We ran RPBE ΔSCF on r²SCAN+rVV10 geometries on a surface W atom (bonded to 10 W, and to Si of the adsorbate; level with the adsorbate-free surface's top heavy atom) beside the adsorbed product of the step SiMe3(NMe2) → SiMe3* + NMe2* on bare W(110) (coverage 0.88 per nm²) (remark: its lab check passed, but had no case like this; the product may have lower forms) and found that its binding energy of the W 4f7/2 photoemission line (zero at the Fermi level, calibrated using one measured line) is 31.04 eV and its W 4f7/2 chemical shift referenced to the substrate's own W 4f7/2 line is -0.35 eV.